DFT results

We ran a constant relaxation time in r2SCAN on BaGe2 (Pnma) (temperature: 900, doping: 20) and found that its constant-relaxation-time thermoelectric power for 10²⁰ electrons/cm³ at 900 K is -332 μV/K and its S (p-type, 10²⁰ cm⁻³, 900 K, constant τ) is 269 μV/K.